Compound & Case & Functional & Remark & Result \\
\hline
otherwise H-covered 4H-SiC(0001) & reaction C2H5* → H* + C2H4(g) (β-hydride elimination; the group's β H atom goes to the Si atom that bore the alkyl) at two neighbouring top atoms (Si-C2H5 and Si-H), 0.98 nm² cell & RPBE//r2SCAN+rVV10 & not checked against measurements & activation energy 3.66 eV; energy barrier of the reverse surface reaction, from adsorbed products 2.86 eV \\
unpassivated β-Si$_{3}$N$_{4}$ (10$\bar{1}$0) surface & etch step SOCl2(g) → Cl (on 1 Si) + SOCl (on 1 N), with the surface's N-Si parted (SOCl2 breaking its S-Cl bond), 1.32 nm² surface cell & r2SCAN+rVV10 & not checked against measurements; no saddle was found & activation energy E$_{a}$ referenced to the path's starting point 0.00 eV \\